crystal; space group; system; method; remark; result
La2Ir4CuSi3; P-4m2; neutral O interstitial, 30-atom cell; SOGGA; -; density of states within about 0.4 eV of the Fermi level 0.464 states/eV per atom
MnPt₆Ni₅; P2/m, monoclinic; -; r2SCAN; doubtful: it includes the strain energy of another functional's geometry; formation energy -0.22 eV/atom
Li₆PO₅Cl; F4̄3m, cubic; neutral native Cl interstitial (Clᵢ), cell size N_atoms = 52; BEEF-vdW; -; "calculated widest gap near the Fermi level 5.523 eV; calculated gap between filled and empty levels 0.000 eV"
Ag₂AsS₃; Cm, monoclinic; substitutional Te on the S site (TeS) (next to 2 Ag and 2 As), on 1 of 15 sublattice sites; r2SCAN; doubtful: the cells may differ in a second way, such as a distortion that only some of them made, so their differences needn't come from the stated change; substitution energy 0.22 eV
MoSi2-type Ti2Pd; I4/mmm; Fe substituting for Pd, 1 in 9; AM05; -; density of states within about 0.4 eV of the Fermi level 0.820 states/eV per atom
LiMgInO₃(010); Imm2, orthorhombic; 6.4 Å thick film; SCAN; doubtful: it includes the strain energy of another functional's geometry; surface energy 1.04 J/m2
Ag₂SiSeTe₂(010); Cmc2₁, orthorhombic; 11.1 Å thick film; PBEsol; -; surface energy 0.20 J/m2
Cd6S2SeTe3; P3m1; neutral Cd vacancy (site 6 of 6), 36-atom cell, from the pure elements; HSE06; doubtful: it includes the strain energy of another functional's geometry; formation energy 3.77 eV